* ScRu2Si2 in Pbcm: r²SCAN modulus of rigidity 103.9 GPa, tensile modulus 265 GPa
* La2CdSe4 in I-42d: r²SCAN crystal density 6.26 g/cm3, energy relative to competing phases 90 meV atom⁻¹, E_coh 4.53 eV/atom; vs lab value: La2CdSe4 (Th3P4 type, I-43d): density 6.5 g/cm³